Calculated properties

orthorhombic Hf3BN2 (space group Immm), Co interstitial by DFT-LDA => binding energy of one added Co atom -4.22 eV, volume that one added Co atom takes up 15.4 Å³, change of the cell's net moment with one Co atom added 0.00 μB
cubic yttrium scandium oxide (YSc3O6) (space group Ia-3), Co interstitial by r2SCAN meta-GGA => binding energy of one added Co atom -3.75 eV, volume that one added Co atom takes up 7.7 Å³, change of the cell's net moment with one Co atom added 1.99 μB
orthorhombic ruthenium germanide (Ru2Ge3) (space group Pbcn), Co interstitial by r2SCAN meta-GGA => binding energy of one added Co atom -1.80 eV, volume that one added Co atom takes up 9.1 Å³, change of the cell's net moment with one Co atom added 1 μB
monoclinic CdNa2Ge2Se6 (space group Cc), Co interstitial by r²SCAN+rVV10 => binding energy of one added Co atom -1.53 eV, volume that one added Co atom takes up 7.9 Å³, change of the cell's net moment with one Co atom added 1 μB